TiAl in P4/mmm, no. 123, freestanding [100]-oriented nanowire, 0.85 nm in diameter,, indices of the four-atom cell, 14 atoms per repeat, as Al7Ti7, in a competing spin state with moments of up to 1.25 μB that sum to 3.53 μB
functional: RPBE on rescaled r2SCAN geometries
relative energy per 14-atom cell (above its spin state with moments of up to 1.3 μB that sum to 4.79 μB): 0.042 eV